Simulation summary

According to r2SCAN, ZrPdPtZn in F-43m has a wavelength of the dip in R(λ) of 540 nm and a reflectivity at the dip of 34 %.
According to r2SCAN, SmPdSb in P6₃/mmc, no. 194 has a wavelength of the dip in R(λ) of 430 nm and a reflectivity at the dip of 37 %.